Computed values

Q: What does TASK give for C on O's site with added H near the interface of amorphous SiO2 on amorphous InGaZnO4 (model 2) (1.7 Å into the amorphous SiO2 from interface 1) (remark: one site in one model; a metastable level in HSE06; the passivant doesn't stay bonded at the defect; includes a wider rearrangement of the stack; its depth differs with its charge; the same calculation in HSE06 missed its lab check)?
A: The trap energy E_T − E_V for the +3/+2 transition, with respect to the a-InGaZnO₄ valence band is 0.40 eV.

Task: estimate the DFT (r2SCAN) result for defect complex of an oxygen vacancy and an added hydrogen atom near the a-Al₂O₃/a-InGaZnO₄ heterointerface (within non-crystalline Al₂O₃, 0.4 Å from interface no. 2) (remark: one site in one model; a metastable level in HSE06; the passivant doesn't stay bonded at the defect; includes a wider rearrangement of the stack; the same calculation in HSE06 missed its lab check).
Answer: trap energy E_T − E_V for the +2/+1 transition, with respect to the a-InGaZnO₄ valence band 1.30 eV